Simulation summary

## AgZnGaSe3 (Cm)
r2SCAN+rVV10 shifted to the HSE06 gap results
static refractive index n(0): 2.64
high-frequency dielectric constant: 6.98
index of refraction at 589 nm: 2.85
optical anisotropy Δn in the long-wavelength limit: 0.044
optical anisotropy Δn (589 nm): 0.307
lowest photon energy with direct absorption coefficient α_dir ≥ 1 μm⁻¹: 1.32 eV

## YPt2Sn (Cmcm)
r2SCAN results
distance between the nearest platinum and tin atoms: 2.75 Å
distance between the nearest yttrium and platinum atoms: 3.00 Å

## CoPtSb6 (C2/m)
r2SCAN+rVV10 results
calculated band gap: 0.00 eV

## SrAgScSe3 (Pnma)
HSE06 results
calculated band gap: 1.70 eV

## BaPd2Al3 (Cmcm)
r2SCAN results
Ba 5d contribution to N(E_F) in states per eV per Ba atom: 0.56
Pd 4d contribution to N(E_F) in states per eV per Pd atom: 0.21
Al 3p contribution to N(E_F) in states per eV per Al atom: 0.40

## Sr3Rh2O6 (R-3c)
r2SCAN results
valence-band separation E_v1 − E_v2: 0.00 eV

## NbNi2TeSe2 (P2_1/m)
r2SCAN+rVV10 results
ε″ (interband, 0.5 eV): 23
ε″ (interband, 0.75 eV): 13
ε″ (interband, 1 eV): 11
ε″ (interband, 1.25 eV): 10
ε″ (interband, 1.5 eV): 11
ε″ (interband, 2 eV): 14

## BaSrMnCu2As2O2 (I4mm)
r2SCAN results
density of states at the Fermi energy: 0.29 per eV per atom

## Sr2ScSbO6 (I4/m)
r2SCAN results
conduction-band effective mass: 0.62 mₑ

## FePtCl6 (C2/c)
r2SCAN+U+rVV10 results
conduction-band effective mass: 5.40 mₑ

## ZrCu2P2 (P-3m1)
r2SCAN results
ratio of absorption cross-section to particle volume for a small sphere suspended in water at wavelengths of 400 to 700 nm: 11 μm²/μm³
ratio of absorption cross-section to particle volume for a small sphere suspended in water at wavelengths of 700 to 1350 nm: 5.5 μm²/μm³

## GaSCl (Pmn2_1)
r2SCAN+rVV10 results
distance between the nearest gallium and chlorine atoms: 2.13 Å
distance between the nearest gallium and sulfur atoms: 2.31 Å

## YNiIn (P-62m)
r2SCAN results
C11: 128 GPa
C12: 72.4 GPa
C13: 81.7 GPa
C33: 111 GPa
C44: 54.1 GPa

## LaMgPdZn2 (Imm2)
r2SCAN results
volume per atom: 20.6 A^3/atom

## Li2Sr8B20O36(B2O5)(OH)2 (P-1)
r2SCAN results
C45: -3.1 GPa
C46: 2.3 GPa
C56: 1.7 GPa

## U(PO4)F (Pnma)
r2SCAN+U results
effective mass of electrons along the crystallographic b axis: 41 mₑ
electron m* (∥ a): 47 mₑ